Computed values

formula & space group & system & functional & remark & result \\
\hline
AlInN2 & Pmma & - & rev-vdW-DF2 & - & volumetric mass density 4.158 g/cm^3; average nearest-neighbor distance 1.868 Å; lattice parameter a 6.995 Å; lattice parameter b 3.280 Å; c lattice constant 5.910 Å; average of the 3 shortest interatomic distances from the In site 2.051 Å \\
InGa₂Al₃N₆ & Cm & under 16 GPa & HSE06@PBE & - & theoretical direct band gap 3.636 eV \\
Sr₃SiS & P3m1 & - & PBE+D3(BJ) & - & theoretical direct band gap 0.648 eV \\
EuAuIn₄Ga & Pnma & - & PBE+U & - & largest atomic spin magnetic moment 6.750 Bohr magnetons \\
Co₂CuPtAl₄ & P1 & under uniaxial strain of -0.8% in the [001] direction & DFT-PBEsol & - & V/N 12.7 A^3/atom \\
YTiFe₁₁C & Imm2 & - & DFT-PBE & - & lattice parameter a 4.821 Å; lattice parameter b 8.537 Å; c lattice constant 8.479 Å \\
Bi₂SbS₃ & P3̄m1 & under 1.5 GPa & WC & doubtful & electronic DOS g(EF) 0.501 states/eV per atom \\
β-InSe & P63/mmc & - & PBE+D3(BJ) & - & V/N 29.5 A^3/atom \\